Calculated properties

chalcopyrite copper aluminum disulfide; r2SCAN; heat of formation -0.99 eV/atom
Sr-Pd-Au compound SrPdAu4 (space group P-6m2); SCAN+rVV10; heat of formation -0.57 eV/atom
Mo2ZnC (molybdenum zinc carbide) (space group P-6m2); PET-OMAD-S (machine-learned potential); heat of formation -0.02 eV/atom
La-Pt-Ga compound La2PtGa (space group P4/mmm); PBEsol; heat of formation -0.76 eV/atom
Sr2VWO6 (space group Fm-3m); r2SCAN (remark: not the ground state; doubtful); heat of formation -2.91 eV/atom
Cd4PbTe5 (cadmium lead telluride) (space group R3m); PBEsol; heat of formation -0.31 eV/atom
Rh2ZnSi (rhodium zinc silicide) (space group P4/mmm); r2SCAN; heat of formation -0.72 eV/atom
ScCuSTe (space group C2/m); SevenNet-l3i5+D3(BJ) (machine-learned potential); heat of formation -1.08 eV/atom
Nb2Ta2CN (space group P3m1); AM05; heat of formation -0.84 eV/atom
GeSi3C3Sn (space group Cm); r2SCAN; heat of formation 0.26 eV/atom
HfNbAs (space group P4/nmm); r2SCAN; heat of formation -0.80 eV/atom
lutetium pyrogermanate (Lu2Ge2O7) (space group C2/m); r²SCAN+D3(BJ); heat of formation -2.84 eV/atom
Hf-Ti-Al compound HfTiAl2 (space group P4/mmm); PBEsol; heat of formation -0.38 eV/atom
RbAlSi (space group P63/mmc); vdW-DF; heat of formation -0.20 eV/atom
YLu3S8 (space group P1); rev-vdW-DF2 (remark: doubtful: it includes the strain energy of another functional's geometry); heat of formation -1.94 eV/atom
Hf2V3Co (space group R-3m); AM05 (remark: doubtful: it includes the strain energy of another functional's geometry); heat of formation -0.19 eV/atom